La₂Pd₄P₃ in I4̄m2, (100)-oriented surface, 4.2 Å thick film / DFT (PBEsol) / electron work function 4.0 eV
NaCuF₃ (sodium copper trifluoride) in Pnma / PBEsol+U (remark: doubtful: the run may have ended in a false, metastable or unconverged electronic or spin state) / calculated energy gap 0.0 eV
Bi₄Al₃GaO₁₂ in P2 / DFT (PBEsol) / volume per atom 13 Å³/atom
CdSnO₂ in P1, neutral O vacancy (next to 3 Cd and 1 Sn), 24-atom supercell, elemental reference states / rev-vdW-DF2 / formation enthalpy 3.5 eV